DFT results

aqueous-phase [In(C2H6O2)(H2O)5]3+, octahedral, singlet, ligand bound by 1 alcohol OH, protonated at alcohol O and coordinated alcohol O; ligand, in any protonation state: ethylene glycol
functional: B3LYP-D4/C-PCM with no outer waters
bond length from In to the ligand's alcohol OH: 2.223 Å
shortest In–Ow bond distance: 2.188 angstrom
greatest indium–oxygen bond length to an aqua ligand: 2.203 angstrom